HgMg2S2Te (space group P3m1) | r²SCAN | theoretical electronic band gap: 0.0 eV
orthorhombic Mo3CAs (space group Cmcm), (001) in-plane biaxial strain of +1.5%, no out-of-plane cell relaxation | MS1 | theoretical electronic band gap: 0.0 eV
trigonal MgPb3Sn2S6 (space group P3m1), with the lattice vectors of MgPb3Sn2Se6 | PBE0 | theoretical Eg^dir: 2.046 eV
tetragonal AlW7 (space group P4/mmm) | RPA@r2SCAN | formation energy: 0.1 eV/atom
trigonal ordered SnS0.5Se1.25Te0.25 (space group P3m1) | optPBE-vdW | average DOS within approximately ±0.4 eV of the Fermi level: 0.195 states/eV per atom
anticotunnite magnesium germanide | r²SCAN | d_max from Ge to its first coordination shell: 3.094 angstrom
SbAl2B2As5 (space group R3m) | N12 | average DOS within approximately ±0.2 eV of the Fermi level: 0.399 states/eV per atom
trigonal PdAu3Sn6 (space group P3m1), -2.4% equibiaxial strain in (0001) | r²SCAN | a-axis lattice constant: 4.441 angstrom | length of lattice vector c: 13.57 angstrom | crystal density: 10.10 g/cm3 | mean nearest-neighbour distance: 2.787 angstrom | smallest first-neighbour distance of palladium: 2.706 angstrom | d_max from Pd to its first coordination shell: 2.884 angstrom
C2H4O2SSe (space group Pc), -3% uniaxial strain along [010] | DD-PBE0 | theoretical electronic band gap: 6.0 eV
orthorhombic Ga2In2B2AsSb5 (space group Pmm2), 4.5 GPa | DFT-LDA | average DOS within approximately ±0.4 eV of the Fermi level: 0.057 states/eV per atom
CdSb2 (space group Pa-3) | MS-B86bl | average DOS within approximately ±0.4 eV of the Fermi level: 0.590 states/eV per atom | energy relative to the I4122 phase: 157.1 meV/atom
orthorhombic BaCa2Sn (space group Cmcm) | SCAN (remark: doubtful: it includes the strain energy of another functional's geometry) | formation energy: -0.5 eV/atom
hexagonal FeMg6Ge2 (space group P-62m), -1.5% equibiaxial strain in (11-20) | r²SCAN | out-of-plane strain normal to (11-20): 0.902 %
trigonal UBi2O6 (space group P-3m1), (0001) in-plane biaxial strain of +1.5%, no out-of-plane cell relaxation | GGA-PBEsol | lowest zone-centre optic mode frequency (negative when imaginary): 60.05 cm⁻¹ | one-third of the trace of the high-frequency dielectric tensor: 7.837 | orientationally averaged refractive index in the long-wavelength limit: 2.799 | optical birefringence (extraordinary minus ordinary): -0.056
Ir2VAl (space group Fm-3m) | DFT-LDA | magnetic moment: 0.4 μ_B/atom
tetragonal NpAu2Sn2 (space group I4/mmm) | GGA-PBEsol (remark: not the ground state; doubtful) | average DOS within approximately ±0.2 eV of the Fermi level: 2.107 states/eV per atom
orthorhombic Ga7P3As3Sb (space group Imm2) | PET-OMAD-S (machine-learned potential) | incompressibility: 67 GPa
rhombohedral CdAl4Sb4Se (space group R3m), ε_[11-20] = -1.2%, uniaxial | r²SCAN | hole eff. mass (directional harmonic avg.): 0.228 m_0 | ΔE vs. the undeformed cell: 1.070 meV/atom | longitudinal stress in uniaxial tension (+) or compression (−): -0.954 GPa
monoclinic Ba2SbAsO6 (space group Cm) | r²SCAN | crystal density: 6.257 g/cm3 | mean nearest-neighbour distance: 2.057 angstrom | a-axis lattice constant: 10.44 angstrom | lattice constant b: 5.845 angstrom | length of lattice vector c: 10.42 angstrom | ∠(a, c) of the conventional cell: 108.7 °
triclinic NiTa2Cl12 (space group P-1) | rVV10 | incompressibility: 24 GPa
TiP-type HfAs (space group P6_3/mmc), (0001) in-plane biaxial strain of +3%, no out-of-plane cell relaxation | PET-OMat-S (machine-learned potential) | ΔE vs. the undeformed cell: 27.27 meV/atom | mean in-plane stress σ∥ (positive = tensile): 6.778 GPa
Ca2ZnO3 (space group P-3m1) | DD-PBE0 | theoretical Eg^dir: 5.473 eV
tetragonal BeHg4Se5 (space group I-4), (100) in-plane biaxial strain of +1.6%, no out-of-plane cell relaxation | HSE | theoretical Eg^dir: 0.476 eV
tetragonal antimonyl chloride (space group P4/nmm), with the lattice vectors of GdOCl | GGA-PBEsol | mean nearest-neighbour distance: 2.511 angstrom | mean bond length between the Sb site and its 4 nearest neighbours: 2.263 angstrom